| formula | symmetry | system | observed | functional | remark | result |
|---|---|---|---|---|---|---|
| orthorhombic ScZnGaAl | Pmmm, #47 | - | - | r²SCAN+SOC | - | energy of formation -0.49 eV/atom |
| rhombohedral Zr2CAs | R3m, #160 | - | - | PET-MAD-S 1.6 (machine-learned potential) | - | lowest optical phonon at the zone centre (negative if imaginary) 164.8 cm⁻¹ |
| beta-Al2TiO5 | Cmcm, #63 | [010] axis strained by +2.4%, remaining dimensions unchanged | - | PBEsol | without LO-TO splitting | top optical phonon 839 cm-1 |
| trigonal La2O3 | P-3m1, #164 | at a pressure of 8 GPa | La2O3 (P-3m1) at ambient pressure: refractive index 2 | HSE06+BSE | - | refractive index at 589 nm with excitons 2.238 |
| tetragonal MnNiSe2 | P-4m2, #115 | - | - | SCAN+rVV10 | doubtful: it relaxed to a cell whose proportions differ from the given one's by over 8% | volume 20.5 Å³/atom |
| monoclinic C6Br4O6Ru2 | C2/m, #12 | at a pressure of 1 GPa | - | LDA | - | calculated band gap 1.99 eV |
| rhombohedral LiScAlBiO6 | R3, #146 | - | - | RPA@r²SCAN | - | energy of formation -2.40 eV/atom |
| MgP4 | P21/c | at 5 GPa | - | r2SCAN | - | lowest optical phonon at the zone centre (negative if imaginary) 137.7 cm⁻¹; mean lattice thermal conductivity at 300 K 11.99 W/(m K); mean lattice thermal conductivity at 300 K with a single isotope of each element 12.14 W/(m K) |